Simulation summary

1. Ag2Ga2SeSTe2 in C2, -0.5% biaxial strain in the (001) plane: HSE06 longest distance from Se to its first shell of neighbours 2.753 Å, strain normal to the (001) plane 0.506 %
2. Ba2 Pb1 S1 Se3 Sn1 in Pm, uniaxial ε_[001] = +2%, ε⊥ = 0: PBEsol (remark: doubtful) longest distance from Se to its first shell of neighbours 3.309 Å